Computed values

Within r2SCAN+rVV10, InGaSeS (#164) is found to have a binding energy of a hydrogen-like donor of 29.5 meV, an orbital radius of a hydrogen-like donor of 28.3 Å and a static permittivity that screens a point charge of 8.6.
Within r2SCAN+rVV10, TeSe5 (#5) is found to have a binding energy of a hydrogen-like donor of 11.6 meV, an orbital radius of a hydrogen-like donor of 41.5 Å and a static permittivity that screens a point charge of 14.9.
Mg3Hg2Se5 (#119) was studied in r2SCAN+rVV10, where its binding energy of a hydrogen-like donor equals 17.0 meV, its orbital radius of a hydrogen-like donor equals 37.2 Å and its static permittivity that screens a point charge equals 11.4.
Within r²SCAN, SrSnGeO5 (#2) is found to have a binding energy of a hydrogen-like donor of 56.1 meV, an orbital radius of a hydrogen-like donor of 12.0 Å and a static permittivity that screens a point charge of 10.9.
Within r²SCAN, KNaLaTaO5 (P4/nmm) is found to have a binding energy of a hydrogen-like donor of 168.74 meV, an orbital radius of a hydrogen-like donor of 3.8 Å and a static permittivity that screens a point charge of 13.0.
sodium indate (#166) was studied in r²SCAN, where its binding energy of a hydrogen-like donor equals 57.6 meV, its orbital radius of a hydrogen-like donor equals 13.0 Å and its static permittivity that screens a point charge equals 9.6.
Within r²SCAN, orthorhombic magnesium germanium nitride is found to have a binding energy of a hydrogen-like donor of 52.2 meV, an orbital radius of a hydrogen-like donor of 15.8 Å and a static permittivity that screens a point charge of 8.7.
CaWN3 (C2/m) was studied in r²SCAN, where its binding energy of a hydrogen-like donor equals 89.4 meV, its orbital radius of a hydrogen-like donor equals 4.71 Å and its static permittivity that screens a point charge equals 16.7.